AlN(0001), with three F for every four top Al atoms, after adsorbing 8.0 HF per nm², 1.00 nm² cell by r2SCAN+rVV10 (remark: a rebuilt layer, which a real surface needn't reach; the polar slab has an unscreened field) -> mean length of the intact back bonds to Al before the modification (surface N bonded to 1 H of the added atoms) 1.886 Å